Simulation summary

a-InGaZnO$_{4}$ (low density, 4.75 g/cc), O atom (bonded to 1 In, 1 Ga and 1 Zn; 3.22 Å from the defect) at an O vacancy holding two H (charge 0; as two H on metals; the missing O was bonded to 2 In and 1 Ga; nearest metals Ga at 1.7 Å, In at 2.0 Å, In at 2.4 Å, Ga at 3.3 Å and Zn at 3.8 Å)
functional: LAK on r²SCAN geometries
remark: such values missed their lab check; a learned potential made the glass
NQCC C_Q for ¹⁷O: 4.35 MHz